First-principles data

1. ZrTi3Co4Ni4Zn4 [I222]: SevenNet-0 (machine-learned potential) (remark: doubtful: it relaxed to a cell whose proportions differ from the given one's by over 8%) cell volume per atom 12.8 Å^3/atom
2. As1 P3 S2 Te4 [Cm]: r2SCAN+D3(BJ) cell volume per atom 26.1 Å^3/atom
3. Co1 Cu1 Mn1 Ni1 [Pmmm]: PET-OMat-S (machine-learned potential) cell volume per atom 11.6 Å^3/atom
4. Pd13 Rh2 [P-1]: PBEsol cell volume per atom 14.4 Å^3/atom
5. Sb2S2Te [R-3m]: PET-OMat-S+D3(BJ) (machine-learned potential) cell volume per atom 26.6 Å^3/atom
6. ordered MgCo2As1.5P0.5 [Amm2]: PBEsol cell volume per atom 14.2 Å^3/atom
7. Cr1 Hf1 N3 Nb1 [C2/m]: MACE-MPA-0 (machine-learned potential) (remark: not the ground state) cell volume per atom 10.7 Å^3/atom
8. Mo1 Si2 Ti1 V2 [Pm]: HSE06 cell volume per atom 13.8 Å^3/atom
9. ordered YAgSe0.5S0.5Te [Cm]: MACE-MPA-0 (machine-learned potential) cell volume per atom 27.0 Å^3/atom
10. Co1 Fe1 Ni3 [Cmcm]: SevenNet-l3i5 (machine-learned potential) cell volume per atom 10.8 Å^3/atom
11. Sc3PdGaSn [I4/mmm]: r2SCAN cell volume per atom 19.9 Å^3/atom
12. LiBa3SrB3N6 [R-3m]: PET-OMAD-S (machine-learned potential) cell volume per atom 16.2 Å^3/atom